First-principles data

* NiYSe (space group Amm2, No. 38): PBEsol formation energy -1.13 eV/atom
* Pb3S2Se (space group Immm): PBEsol formation energy -0.55 eV/atom
* LuScHf₂Ge₈ (space group Cm, No. 8): PBEsol formation energy -0.62 eV/atom
* InGaBi2 (space group P3m1): HSE06 formation energy -0.02 eV/atom